Simulation summary

MoTe2 (001) (P21/m)/BAs (110) (F-43m) by r²SCAN+rVV10 with HSE06 band edges (remark: this method failed a lab check: a barrier's change between two metals on one substrate) => electron barrier 1.09 eV, hole barrier 0.668 eV
CuTe (001) (Pmmn)/NbBO4 (100) (I41/amd) by r²SCAN+rVV10 with HSE06 band edges (remark: this method failed a lab check: a barrier's change between two metals on one substrate) => electron barrier 0.468 eV, hole barrier 3.84 eV
InGaP2 (110) covered by NiAs by r²SCAN with HSE06 band edges (remark: this method failed a lab check: a barrier's change between two contacts on one III–V crystal; this method failed a lab check: a barrier's change between two nitrides or other such compounds on Si or Ge) => electron barrier 0.806 eV, hole barrier 0.927 eV
YSi2 (10-10) (P6/mmm)/Bi2O2S (110) (Pnnm), fit 3 by r²SCAN+rVV10 with HSE06 band edges (remark: this method failed a lab check: a barrier's change between two metals on one substrate) => electron barrier -0.481 eV, hole barrier 1.82 eV
Fm-3m Al(110) on I-42d CuGaS2(101) by r²SCAN+rVV10 with HSE06 band edges (remark: this method failed a lab check: a barrier's change between two metals on one substrate) => electron barrier 1.02 eV, hole barrier 1.16 eV
NbRu (111) (P4/mmm)/TaBO4 (110) (I41/amd) by r²SCAN+rVV10 with HSE06 band edges (remark: this method failed a lab check: a barrier's change between two metals on one substrate) => electron barrier 1.07 eV, hole barrier 4.23 eV
Ag (100) (Fm-3m)/SrBiO3 (010) (P21/c) by r²SCAN+rVV10 with HSE06 band edges (remark: this method failed a lab check: a barrier's change between two metals on one substrate) => electron barrier 0.469 eV, hole barrier 0.621 eV
NiAl (110) (Pm-3m)/CaPtO3 (010) (Cmcm) by r²SCAN+rVV10 with HSE06 band edges (remark: this method failed a lab check: a barrier's change between two metals on one substrate) => electron barrier 0.686 eV, hole barrier 2.42 eV
AlGaSb2 (001) covered by Ho by r²SCAN with HSE06 band edges (remark: this method failed a lab check: a barrier's change between two contacts on one III–V crystal; this method failed a lab check: a barrier's change between two nitrides or other such compounds on Si or Ge; 4f levels left out) => electron barrier -0.0111 eV, hole barrier 0.859 eV
interface between a-ZrO1.71N0.19 and 4H-SiC by r²SCAN with hybrid band edges (remark: a learned potential made the glass; this method failed a lab check: barrier for electrons) => electron barrier 0.0140 eV
VN (100) (Fm-3m)/ZrS3 (001) (P21/m) by r²SCAN+rVV10 with HSE06 band edges (remark: this method failed a lab check: a barrier's change between two metals on one substrate) => electron barrier 0.0682 eV, hole barrier 1.90 eV
Bi (0001) contact to 1L-HfS2 by r²SCAN+rVV10 with HSE06 band edges (remark: this method failed a lab check: a barrier's change between two contacts, against spectra) => electron barrier 0.228 eV, hole barrier 1.83 eV